formula, case, theory, remark, result
"monoclinic (P21/c) Hf0.5Zr0.5O2 with Ga on 6.25% of the cation sites, Sc on 6.25% of the cation sites and compensating vacancies on 3.12% of the O sites", "stress-free, one quasi-random Hf14Zr14Ga2Sc2O62 cell", r²SCAN+rVV10, not checked against measurements, calculated band gap (counting any defect levels) 4.17 eV
CGaTi2 MAX phase, r2SCAN-optimized geometry, r²SCAN + Boltzmann transport with a constant mean free path, "this method missed its lab check; the mean Hall coefficient's sign depends on the scattering that is assumed; the bands' parts of the mean Hall coefficient nearly cancel, so unequal scattering could change even its sign; so anisotropic that a polycrystal's value can lie far from the mean", ordinary weak-field Hall coefficient at 295 K (negative if electron-like) (field along a) 0.351 ×10⁻¹⁰ m³/C; ordinary weak-field Hall coefficient at 295 K (negative if electron-like) (field along c) 2.07 ×10⁻¹⁰ m³/C; ordinary weak-field Hall coefficient at 295 K (negative if electron-like) (averaged over directions) 0.925 ×10⁻¹⁰ m³/C
amorphous TiSi2O6 network, "reaction Ti-O + H2O → Ti-OH + H-O of one molecule with one Ti-O bond, single reaction site picked for a low TS: breaking bond 1.75 Å, first shell of attacked Ti 4 O, first shell of leaving O 2 Ti, angle at leaving atom 99°", r²SCAN+rVV10, not checked against measurements; a learned potential made the glass; other bonds change too; the search is unsure in glasses with a metal; counted from a lower form of the glass, energy of the molecule beside the bond before it reacts (relative to the free gas and the empty glass) -1.36 eV
"WSSe/MoSe2 heterobilayer with AbA CaC stacking (WSSe on top, S-W-Se from bottom to top)", "site order bottom to top, uppercase = anion, coherently strained layers", r²SCAN+rVV10, not checked against measurements, energy relative to AbA BcB stacking 4.40 meV per unit cell; interlayer spacing between the facing atomic planes 3.196 Å; electrostatic potential step (vacuum above minus below) 721.8 mV; interlayer shear mode of rigid layers 15.3 cm-1; interlayer breathing mode of rigid layers 27.9 cm-1; electron transfer from the lower layer to the upper -0.33 ×10¹² cm⁻²